Simulation summary

PBEsol predicts that the (110) face of iridium platinum silicide IrPtSi (F-43m, #216) (9.9 Å slab) has a surface energy σ of 2.3 J/m2.